{"compound": "Y2CF2", "system": "(11-20) film, about 7 Å thick (on the ordered crystal's own axes), with Sc for the outermost Y", "method": "HSEsol", "ionization potential [eV]": 4.30}
{"compound": "orthorhombic In3AsS2(010)", "space_group": "Immm", "system": "11.1 Å slab", "method": "r2SCAN", "surface energy [J/m²]": 0.30}
{"compound": "Hf3Ni2Si2Ge2", "space_group": "Cm", "method": "r2SCAN", "density [g/cm³]": 10.22, "mean distance to the nearest neighbour [Å]": 2.407, "lattice constant a [Å]": 9.688, "lattice constant b [Å]": 3.972, "lattice constant c [Å]": 7.660, "β of the conventional cell [°]": 109.6}
{"compound": "Hf5Te4", "space_group": "I4/m", "system": "(110) surface, 22.5 Å film", "method": "r2SCAN+rVV10", "calculated band gap [eV]": 0.00}
{"compound": "trigonal MnHf2Ba3O9", "space_group": "P-3m1", "system": "neutral oxygen vacancy (VO) (next to 1 Hf and 1 Mn), periodic cell with 30 atoms", "method": "HSE06", "calculated widest gap near the Fermi level [eV]": 2.237, "calculated gap between filled and empty levels [eV]": 2.237, "net spin moment of the cell [μB]": 8, "largest spin moment on one atom [μB]": 3.431}
{"compound": "tetragonal Ni3Mo2Mg", "space_group": "P4/mmm", "method": "r2SCAN", "lattice constant a [Å]": 2.674, "lattice constant c [Å]": 10.97, "density [g/cm³]": 8.299, "mean distance to the nearest neighbour [Å]": 2.612, "mean distance from Ni to its 12 nearest neighbours [Å]": 2.645}
{"compound": "tetragonal IrCrTi2", "space_group": "P4/mmm", "system": "manganese at the chromium position (MnCr), Mn doping level: 12.5%", "method": "r2SCAN", "remark": "doubtful", "net spin moment of the cell [μB]": 6.04}
{"compound": "orthorhombic NiRh5Ta2", "space_group": "Pbam", "method": "SG4", "density of states within about 0.4 eV of the Fermi level [states/eV per atom]": 0.654}
{"compound": "Zr4CoGa", "space_group": "P4/mcc", "system": "neutral Co vacancy, 24-atom cell", "method": "PBEsol", "density of states within about 0.4 eV of the Fermi level [states/eV per atom]": 1.276}
{"compound": "tetragonal Ga4NiTi5(110)", "space_group": "P4/mmm", "system": "7.8 Å slab", "method": "HISS", "remark": "doubtful: it includes the strain energy of another functional's geometry", "surface energy [J/m²]": 1.83}
{"compound": "B20 AlPt", "system": "antimony at the platinum position (SbPt), 1 out of 16", "method": "TASK", "density of states within about 0.4 eV of the Fermi level [states/eV per atom]": 0.216}
{"compound": "monoclinic Zn8CuHf3", "space_group": "Cm", "system": "neutral zinc vacancy (VZn) (site 1 of 4), periodic cell with 36 atoms", "method": "r2SCAN+D3(BJ)-ATM", "density of states within about 0.4 eV of the Fermi level [states/eV per atom]": 0.559}
{"compound": "Sn2S3Te", "space_group": "Pmc21", "system": "sheet, 1 layer", "method": "r2SCAN", "remark": "doubtful", "electron affinity [eV]": 5.62}
{"compound": "monoclinic ordered Ga0.875Al0.125P0.375As0.625", "space_group": "Cm", "system": "sulfur at the phosphorus position (SP) (site 3 of 3), 1 out of 6", "method": "r2SCAN", "calculated widest gap near the Fermi level [eV]": 1.135, "calculated gap between filled and empty levels [eV]": 0.000}
{"compound": "PdIn2", "system": "(111) film, about 7 Å thick, with Cd for the outermost In", "method": "rVV10", "remark": "doubtful", "work function [eV]": 4.06}
{"compound": "monoclinic ordered AlP0.125As0.625Sb0.25", "space_group": "Cm", "system": "zinc at the aluminum position (ZnAl) (site 3 of 8), 1 out of 24", "method": "PBEsol", "remark": "doubtful", "substitution energy [eV]": 0.89}